DFT results

1. CdTe3Zn2 (Cmc21), Cd_{Zn}[0] defect, 36-atom host supercell: DFT-r2SCAN calculated widest band gap in the vicinity of the Fermi level 1.576 eV, calculated E_LUMO − E_HOMO 1.576 eV
2. FH3K2Mg (Immm): DFT-PBEsol average electron effective mass 0.52 mₑ
3. TlMnCl3 (Pnma), (001) surface, 21.7 Å film: HSE12s EA 3.33 eV
4. BiCuHfS4 (Imma), S_{i}[0] defect, 28-atom host supercell: DFT-r2SCAN calculated widest band gap in the vicinity of the Fermi level 0.713 eV, calculated E_LUMO − E_HOMO 0.713 eV